## SrY2F8 (space group C2/m)
GGA-PBEsol results
volume: 13.0 Å³ per atom

## NiPt2Co2Fe5 (space group P4mm)
GGA-PBEsol results
net magnetization: 1.85 Bohr magnetons per atom

## Sc2Te3 (scandium sesquitelluride) (space group R-3), (10-10) surface plane, 8.1-Å-thick slab
vdW-DF-cx results
remark: doubtful: it includes the strain energy of another functional's geometry
surface formation energy: 0.67 J/m2

## ordered Sn0.5Ge0.5Se2 (space group P-42c)
GGA-PBEsol results
bulk modulus: 21 GPa

## NiCo8B2Si4 (space group I-42m)
r²SCAN results
mean density of states in a window of roughly ±0.4 eV centred on EF: 0.776 states/eV per atom

## CoLaC (space group P42/mmc), neutral V(C), 24-atom host supercell, chemical potentials taken from the elemental phases
PET-OMat-S (machine-learned potential) results
defect formation energy: 1.36 eV

## VTiO3 (space group R-3), Zr(Ti), sublattice concentration 1/8
vdW-DF-cx results
total magnetic moment per cell: 0.000 μ_B
maximum atom-resolved spin moment: 2.018 μ_B

## ZrLa3Sb5 (space group P63/mcm), neutral V(Sb) (7-fold site), supercell of 36 atoms
GGA-PBEsol results
mean density of states in a window of roughly ±0.4 eV centred on EF: 0.356 states/eV per atom

## AuNiPt4(110) slab (space group P4/mmm), 7.8-Å-thick slab
HSE results
work function: 5.32 eV

## NiRb2Cl5 (space group I4mm)
HISS results
maximum atom-resolved spin moment: 1.051 μ_B

## ordered NbMoS2.5Se1.5 (space group P1)
r2SCAN+D3(BJ) results
length of lattice vector a: 3.308 Å
b lattice parameter: 5.724 Å
length of lattice vector c: 12.89 Å

## tungstenite (tungsten(IV) sulfide) (space group P63/mmc), Au(W), sublattice concentration 1/8
r2SCAN+D3(BJ) results
remark: doubtful
substitution energy: 6.64 eV

## ordered CuBS1.5Se0.5 (space group C2), As(S) (site 2 of 2), sublattice concentration 1/12
r2SCAN+rVV10 results
total magnetic moment per cell: 1 μ_B
maximum atom-resolved spin moment: 0.144 μ_B

## B2 RuV
r2SCAN+SOC results
formation energy per atom: -0.28 eV/atom

## Rh2W(010) slab (space group Pnma), 6.5-Å-thick slab
r²SCAN results
calculated Eg: 0.00 eV

## InZnLaCa(110) slab (space group F-43m), 5.3-Å-thick slab
r²SCAN results
work function: 3.01 eV